Q: What does r2SCAN meta-GGA give for MnHgSe2 (P63/mmc, #194)?
A: The electronic density of states near the Fermi level (within about 0.4 eV) is 0.215 states/eV per atom, the spin polarisation of the electronic states near the Fermi level is 64.07 % and the largest local magnetic moment (spin contribution) is 3.386 μB.

Task: estimate the HISS result for the Va_V× defect (site 3 of 4) in V15Ru (Pm-3m, #221) (cell size N_atoms = 32).
Answer: electronic density of states near the Fermi level (within about 0.4 eV) 0.980 states/eV per atom

Q: What does DFT-LDA give for the (001) surface of PtS2 (Fd-3m) (12.5 Å film) (remark: doubtful: it includes the strain energy of another functional's geometry)?
A: The surface energy is 1.01 J m-2.

Task: estimate the DFT (PBEsol) result for the Ag_Ni defect (site 3 of 5) in SrLaNi10 (Pmmm, #47) (1 of 20 replaced).
Answer: electronic density of states near the Fermi level (within about 0.4 eV) 1.271 states/eV per atom, spin polarisation of the electronic states near the Fermi level -32.41 %, net spin magnetic moment per cell 6.334 μB and largest local magnetic moment (spin contribution) 0.426 μB

Task: estimate the r2SCAN meta-GGA result for the (10-10) surface of Hf6AgSb2 (P-62m) (6.7 Å film).
Answer: surface energy 1.75 J m-2

Task: estimate the DFT (PBEsol) result for RbCrSe2(11-20) (P-3m1, #164) (3.8-Å-thick slab).
Answer: largest local magnetic moment (spin contribution) 2.688 μB

Task: estimate the DFT (PBEsol) result for LiSr2Fe2N3 (C2/c, #15).
Answer: electronic density of states near the Fermi level (within about 0.4 eV) 0.439 states/eV per atom and largest local magnetic moment (spin contribution) 1.655 μB

Task: estimate the r2SCAN meta-GGA result for Pd3AgTe(010) (P21/m, #11) (9.4-Å-thick slab).
Answer: theoretical band-gap energy 0.00 eV

Task: estimate the HSE06 hybrid DFT result for the Ge_In defect in MgIn2Bi (P4/mmm, #123) (1 of 16 replaced) (remark: doubtful).
Answer: substitution energy 0.49 eV

Task: estimate the HSE06 hybrid DFT result for the Si_Ge× defect (site 4 of 7) in ordered Si0.5Ge0.5 (P1, #1) (Si-rich environment, 28 atoms per supercell) (remark: doubtful: it includes the strain energy of another functional's geometry).
Answer: E_f 0.02 eV

Task: estimate the DFT (PBEsol) result for the V_Al× defect in YAu6Al (C2/m, #12) (cell size N_atoms = 32).
Answer: average outward relaxation of the first-neighbor shell around the defect -0.029 Å and max. displacement of host atoms 0.095 Å

Q: What does PBEsol+D3 give for the (110) surface of BeH2 (I-42d) (5.6 Å film)?
A: The theoretical band-gap energy is 3.44 eV.

Q: What does SevenNet-l3i5 (machine-learned potential) give for CuSnSbSe3 (P21/m, #11)?
A: The formation energy per atom is -0.25 eV per atom.

Task: estimate the HSE06 hybrid DFT result for ErCu2Si2(100) (I4/mmm, #139) (5.9-Å-thick slab) (remark: doubtful).
Answer: electronic density of states near the Fermi level (within about 0.2 eV) 0.351 states/eV per atom

Task: estimate the HISS result for Ba4O3 (P-43m, #215).
Answer: theoretical widest gap in the density of states around E_F 2.288 eV and theoretical occupied-unoccupied gap 0.470 eV

Task: estimate the r2SCAN meta-GGA result for the Fe_Bi defect in Ba2SnBiO6 (Fm-3m, #225) (1 of 4 replaced).
Answer: lattice parameter a 8.401 Å, average distance from the impurity site to the 6 nearest atoms 2.090 Å and change in cell volume per atom -3.911 %

Q: What does DFT (PBEsol) give for the Pt_Ge× defect in PtGeTe (Pca21, #29) (24-atom supercell, referenced to the pure elements)?
A: The E_f is 2.26 eV.

Q: What does r2SCAN meta-GGA give for ScCo4Sb2 (P42/mnm)?
A: The electronic density of states near the Fermi level (within about 0.4 eV) is 0.648 states/eV per atom, the spin polarisation of the electronic states near the Fermi level is -52.73 % and the largest local magnetic moment (spin contribution) is 1.641 μB.

Q: What does HSE06 hybrid DFT give for Sc3Au2CuZn3(10-10) (P-62m, #189) (6.1-Å-thick slab) (remark: doubtful: it includes the strain energy of another functional's geometry)?
A: The surface energy is 1.55 J m-2.

Q: What does r2SCAN meta-GGA give for the V_Ba× defect in ordered Ba0.5Sr0.5Ge (Pmc21, #26) (cell size N_atoms = 32) (remark: doubtful: the result may have an error that comes from the set-up or the analysis)?
A: The average outward relaxation of the first-neighbor shell around the defect is -0.047 Å.

Q: What does SevenNet-l3i5 (machine-learned potential) give for Ba2AgO4 (I4/mmm, #139)?
A: The lowest optical phonon frequency at Γ (imaginary shown as negative) is 66.30 cm-1.

Task: estimate the r2SCAN+SOC result for the Zr_Ti defect in TiMo3Si2C6 (P3m1, #156) (1 of 4 replaced).
Answer: substitution energy 0.55 eV

Task: estimate the DFT (PBEsol) result for the (100) surface of Mg7In2Ga2 (C2/m) (3.4 Å film).
Answer: mean nearest-neighbour (NN) spacing 2.841 Å, separation of the film's two opposite outermost atomic planes 2.149 Å and shortest interatomic contact 2.729 Å

Q: What does DFT (PBEsol) give for Cs2IrOCl5 (Cmcm, #63)?
A: The V/N is 27.7 Å^3/atom.